Task: estimate the r²SCAN result for an O atom (bonded to 1 Ga and 2 Zn; 2.51 Å from the defect) at interstitial H (charge -1; as H on metal; nearest metals Zn at 1.8 Å, In at 1.9 Å, Zn at 2.5 Å, Ga at 2.8 Å and In at 3.1 Å) in low-density a-InGaZnO₄ model with ρ = 5.53 g·cm⁻³ (remark: not checked against measurements; a learned potential made the glass; usually not the lowest form at this charge; without the cell's charged background, about 0.2 eV higher per unit of positive charge; with the core hole its sign may differ).
Answer: initial-state O 1s core-level binding energy shift relative to the O average in the defect-free film -0.54 eV and initial-state contribution to the O 1s binding energy shift, referenced to the same atom with no defect present -0.48 eV